Computed values

Al3CuAg2 (P3m1); DFT-LDA; N(E) within ~0.2 eV of EF 0.284 states/eV per atom
ScZrSnC (P-3m1); r2SCAN meta-GGA; N(E) within ~0.2 eV of EF 0.424 states/eV per atom
CuNdSi (P63/mmc); GGA-PBEsol; N(E) within ~0.2 eV of EF 3.114 states/eV per atom; spin polarisation near the Fermi level 88.24 %; maximum atom-resolved spin moment 2.987 μ_B
Nb4N2SnS (P-6m2); rVV10; N(E) within ~0.2 eV of EF 0.767 states/eV per atom
TlWOBr4 (C2/m); HSE06 hybrid DFT; N(E) within ~0.2 eV of EF 0.504 states/eV per atom
Zr4Ge2CN (P-3m1), on the lattice of Zr4Sn2CN; GGA-PBEsol; N(E) within ~0.2 eV of EF 0.393 states/eV per atom
Ni2B (I4/mcm), +2.4% uniaxial strain along [001]; OFR2; N(E) within ~0.2 eV of EF 0.583 states/eV per atom; strain energy per atom 4.102 meV per atom; uniaxial stress σ (positive in tension) 6.585 GPa
Zr3Se2Te4 (P-3m1); optB88-vdW; N(E) within ~0.2 eV of EF 0.295 states/eV per atom
mercury(I) iodide (Cmme); rVV10; N(E) within ~0.2 eV of EF 0.872 states/eV per atom; average vF 3.197 10⁵ m/s
RuNb2Ta2 (I4/mmm); GGA-PBEsol; N(E) within ~0.2 eV of EF 0.617 states/eV per atom; Hill-averaged shear modulus GH 81.77 GPa; E_Hill 218.8 GPa; elastic stiffness constant C11 344.3 GPa; elastic stiffness constant C12 185.8 GPa; elastic stiffness constant C13 152.2 GPa
Y2LaCu (P4mm); PBEsol+SOC; N(E) within ~0.2 eV of EF 1.497 states/eV per atom
InPdPtSc (F-43m); WC; N(E) within ~0.2 eV of EF 0.476 states/eV per atom; average vF 6.617 10⁵ m/s
Pb2GeSi7 (Imm2), on the lattice of Sn2GeSi7; vdW-DF-cx; N(E) within ~0.2 eV of EF 0.078 states/eV per atom
Mo4NbSi (Amm2); GGA-PBEsol; N(E) within ~0.2 eV of EF 0.813 states/eV per atom
SnTa5 (Cmmm); r²SCAN+SOC; N(E) within ~0.2 eV of EF 0.651 states/eV per atom
BiCu2Ca2As (P-6m2); GGA-PBEsol; N(E) within ~0.2 eV of EF 0.182 states/eV per atom; Hill-averaged shear modulus GH 34.24 GPa; E_Hill 85.88 GPa; elastic stiffness constant C11 137.8 GPa; elastic stiffness constant C12 60.18 GPa; elastic stiffness constant C13 28.65 GPa